{"formula": "bare β-Si3N4(0001)", "case": "surface N atom (bonded to 2 Si, and to Ti of the adsorbate; 0.3 Å below the adsorbate-free surface's top heavy atom; N-Si 1.68 to 1.72 Å, N-adsorbate Ti 2.34 Å) beside reacted Ti(NMe2)4 (split into C6H18N3Ti (on N and Si) and C2H6N (on Si)), coverage 0.67 per nm²", "xc": "HSE06 ΔSCF on r²SCAN+rVV10 geometries", "remark": "its lab check passed, but had no case like this; the surface is metastable, as it has a lower form; other products may be lower", "EB(N 1s) (adsorbate-free surface E_vac = 0, calibrated to one experimental line) [eV]": 401.79, "N 1s binding energy shift relative to the substrate peak [eV]": -0.87}